First-principles data

gaseous ScEtCl2⁻, doublet, rearranged, anion of: dichloro(ethyl)scandium
functional: ωB97X-D3(BJ)
Hirshfeld charge on the Sc atom: 0.23 e
Hirshfeld charge on each Cl atom: -0.41 e
Hirshfeld spin population on the Sc atom: 0.93
Hirshfeld spin population on each Cl atom: 0.02

gaseous ScOF⁻, doublet, anion of: fluorooxoscandium
functional: ωB97X-D3(BJ)
Hirshfeld charge on the Sc atom: 0.09 e
Hirshfeld charge on the O atom: -0.66 e
Hirshfeld charge on the F atom: -0.42 e
Hirshfeld spin population on the Sc atom: 0.99
Hirshfeld spin population on the O atom: 0.00
Hirshfeld spin population on the F atom: 0.01

gaseous ScMe, name: methylscandium
functional: ωB97X-D3(BJ)
Hirshfeld charge on the Sc atom: 0.26 e
Hirshfeld charge on the methyl ligand: -0.26 e

gaseous ScCl3(CO), name: carbonyltrichloroscandium
functional: ωB97X-D3(BJ)
Hirshfeld charge on the Sc atom: 0.53 e
Hirshfeld charge on each Cl atom: -0.24 e
Hirshfeld charge on the carbonyl ligand: 0.21 e